Computed values

[PBEsol] MgZn4SSe4 [R3m]: formation energy = -0.79 eV/atom
[PBEsol] CaAuCsTe2 [Cmme, no. 67]: formation energy = -0.96 eV/atom
[r²SCAN] ZnHg3SeTe3 [R3m]: formation energy = -0.30 eV/atom
[PBEsol] Al2TiNi [P3m1, no. 156]: formation energy = -0.19 eV/atom
[WC] ordered RbLiTe0.75Se0.25 [I4mm, no. 107] (remark: doubtful: it includes the strain energy of another functional's geometry): formation energy = -1.09 eV/atom
[PBEsol] Pb5SnS2Se4 [C2/m, no. 12]: formation energy = -0.52 eV/atom
[PBEsol] silver diphosphide [P2_1/c, no. 14]: formation energy = -0.04 eV/atom; vs lab value: formation enthalpy -11 kcal/mol, or -0.159 eV/atom (298 K)
[PBEsol] PtRhRuV [Pmmm, no. 47]: formation energy = -0.38 eV/atom